Simulation summary

Compound & Case & Theory & Remark & Distance of closest approach at 1 eV [Å] & Distance of closest approach at 3 eV [Å] \\
\hline
an isolated pair of neutral Co and Hg atoms & lowest electronic state found, head-on collision, by centre-of-mass energy & scalar-relativistic MP2 & not checked against measurements & 2.093 & 1.915 \\